{"compound": "K2RbCl3", "space_group": "P-3m1", "method": "G0W0+BSE", "E_b (lowest direct exciton) [eV]": 1.128, "excitation energy of the lowest-lying bright excitonic state [eV]": 7.243, "refractive index at 589 nm including excitonic effects": 1.562}
{"compound": "Rb2LiScF6", "space_group": "Fm-3m", "method": "HSE06+BSE", "E_b (lowest direct exciton) [eV]": 3.196, "excitation energy of the lowest-lying bright excitonic state [eV]": 6.547, "refractive index at 589 nm including excitonic effects": 1.557}
{"compound": "TlLi2PO4", "space_group": "I-42m", "system": "uniaxial strain ε = -1.5% along [100]", "method": "HSE06+BSE", "E_b (lowest direct exciton) [eV]": 0.574, "excitation energy of the lowest-lying bright excitonic state [eV]": 3.884, "refractive index at 589 nm including excitonic effects": 2.134}
{"compound": "BaSi6N8O", "space_group": "Imm2", "system": "(001) plane strained biaxially by -1.2%", "method": "HSE06+BSE", "E_b (lowest direct exciton) [eV]": 0.609, "refractive index at 589 nm including excitonic effects": 2.096}
{"compound": "TlZnCsF4", "space_group": "I4mm", "method": "HSE06+BSE", "E_b (lowest direct exciton) [eV]": 0.948, "excitation energy of the lowest-lying bright excitonic state [eV]": 4.862, "refractive index at 589 nm including excitonic effects": 1.826}
{"compound": "rock-salt AgCl", "space_group": "Fm-3m", "method": "HSE06+BSE", "E_b (lowest direct exciton) [eV]": 0.505, "lab value": "exciton binding energy 30 meV, or 0.03 eV"}
{"compound": "gallium niobate", "space_group": "C2/m", "method": "HSE06+BSE", "E_b (lowest direct exciton) [eV]": 1.025, "excitation energy of the lowest-lying bright excitonic state [eV]": 4.657, "refractive index at 589 nm including excitonic effects": 2.163}
{"compound": "ferroelectric lithium niobate", "system": "(0001) plane strained biaxially by -1%", "method": "HSE06+BSE", "E_b (lowest direct exciton) [eV]": 0.691, "excitation energy of the lowest-lying bright excitonic state [eV]": 4.605, "refractive index at 589 nm including excitonic effects": 2.366, "lab value": "unstrained LiNbO3 (R3c): refractive index 2.21 (at 1550 nm)"}
{"compound": "sodium zinc arsenate", "space_group": "I-4", "system": "uniaxial strain ε = -2% along [100]", "method": "HSE06+BSE", "E_b (lowest direct exciton) [eV]": 0.809, "excitation energy of the lowest-lying bright excitonic state [eV]": 4.477, "refractive index at 589 nm including excitonic effects": 1.774}
{"compound": "silicon tetrabromide", "space_group": "I-43m", "method": "HSE06+BSE", "E_b (lowest direct exciton) [eV]": 2.288, "excitation energy of the lowest-lying bright excitonic state [eV]": 4.210, "refractive index at 589 nm including excitonic effects": 1.748}
{"compound": "β-strontium cyanamide", "system": "[11-20]–[0001] shear strain: +5.4%", "method": "HSE06+BSE", "E_b (lowest direct exciton) [eV]": 1.317, "refractive index at 589 nm including excitonic effects": 1.928}
{"compound": "RbCs3N6I2", "space_group": "P4", "method": "HSE06+BSE", "E_b (lowest direct exciton) [eV]": 2.603, "excitation energy of the lowest-lying bright excitonic state [eV]": 4.458, "refractive index at 589 nm including excitonic effects": 1.861}
{"compound": "Al2TeSe4", "space_group": "I4/m", "method": "G0W0+BSE", "remark": "doubtful: the k-mesh, or the interpolation on it, may be too coarse", "E_b (lowest direct exciton) [eV]": 0.413}
{"compound": "BiCdLiF6", "space_group": "P3", "method": "HSE06+BSE", "E_b (lowest direct exciton) [eV]": 0.978, "excitation energy of the lowest-lying bright excitonic state [eV]": 5.524, "refractive index at 589 nm including excitonic effects": 1.853}
{"compound": "scandium tantalate", "space_group": "I41/amd", "method": "HSE06+BSE", "E_b (lowest direct exciton) [eV]": 0.499, "refractive index at 589 nm including excitonic effects": 2.167}
{"compound": "SrSc2O4", "space_group": "P21/m", "method": "HSE06+BSE", "E_b (lowest direct exciton) [eV]": 0.931, "excitation energy of the lowest-lying bright excitonic state [eV]": 5.070, "refractive index at 589 nm including excitonic effects": 2.007}